We ran transition-state theory on r²SCAN+rVV10 (no better than guessing on published processes) on the initial uptake of bis(ethylcyclopentadienyl)ruthenium after the inhibitor methoxytrimethylsilane (100 Pa; a layer with a one-molecule gap in each cell wherever it stays) on bare Ru(0001) versus methylated amorphous SiO2 (a model of SiOCH), with 2.8 Si-CH3 and 1.4 OH per nm² (precursor at 10 Pa) (remark: this method missed its lab check on sticking probabilities; first steps on ideal surfaces, not a film's selectivity; one patch of a glass that a learned potential made; the slab may have a lower form; this approach missed its lab check on selectivity; uptake on Ru(0001) is rough; uptake on SiOCH may be too high) and found that its log10 of the uptake rate on Ru(0001) over that on SiOCH (250 °C) is 17.7 and its log10 of the uptake rate on Ru(0001) over that on SiOCH (350 °C) is 14.0.